Calculated properties

Br-terminated Si(001)-(2×1), neutral S atom on Si's site, surface cell area 2.36 nm² by RPBE//r2SCAN+rVV10 (remark: r2SCAN+rVV10 missed its lab check; includes a rearrangement of the surface; other bonds change too) => segregation energy from the ninth to the top atomic layer, negative if favourable -0.12 eV
clean Si(001)-2×1, neutral Te atom on Si's site, 2.36 nm² cell by rev-vdW-DF2//r2SCAN+rVV10 (remark: r2SCAN+rVV10 missed its lab check; a structure isn't fully relaxed; includes a rearrangement of the surface; may include the trapping of the dopant's carrier) => segregation energy from the ninth to the top atomic layer, negative if favourable -3.20 eV, segregation energy from the ninth to the third atomic layer (under a dimer row), negative if favourable -0.65 eV